When tetragonal K2MgGeSe4 (#121) is calculated with DFT-r2SCAN, the εs is 7.9.

We ran HISS on monoclinic NaAlSe2 (#15) (-0.8% biaxial strain in the (001) plane) and found that its lowest zone-center optical phonon frequency (negative if imaginary) is 63.55 cm⁻¹.

We ran SevenNet-0 (machine-learned potential) on orthorhombic Pb2AlTaO6 (#25) and found that its mean atomic volume is 12.6 Å³ per atom.

We ran DFT-HSE06 on rhombohedral La2AsTe (#166) (-1% biaxial strain in the (11-20) plane) (remark: without LO-TO splitting) and found that its highest-frequency Γ mode without LO–TO splitting is 182 cm⁻¹.

We ran PBEsol+SOC on monoclinic CaRu2S2O4 (#5) and found that its calculated band gap is 0.00 eV.

We ran PET-OMAD-S (machine-learned potential) on tetragonal MgWRh2 (#123) and found that its K0 is 172 GPa.

When La2PtPdP2 (P-6m2) is calculated with DFT-PBEsol, the DOS near EF (about ±0.2 eV) is 0.363 states/eV per atom, the modulus of rigidity (Hill average) is 48.91 GPa, the Hill-averaged Young's modulus is 129.2 GPa, the second-order elastic constant C11 is 216.2 GPa, the second-order elastic constant C12 is 108.5 GPa and the second-order elastic constant C13 is 80.24 GPa.

In experiments on unstrained SiC (2H wurtzite, P63mc), the density is 3.2 g/cm³ (single crystal, X-ray density, X-ray diffraction). In experiments on unstrained SiC (α, hexagonal, P63mc), a = 3.082, c = 5.039 Å. When 2H-SiC (-3% uniaxial strain along [0001]) is calculated with DFT-r2SCAN, the unit-cell parameter a is 3.083 Å, the c lattice constant is 4.896 Å, the ρ is 3.305 g/cm^3, the average nearest-neighbor distance is 1.859 Å, the min. C–1NN distance is 1.859 Å and the longest C–neighbour distance in the first coordination sphere is 1.875 Å.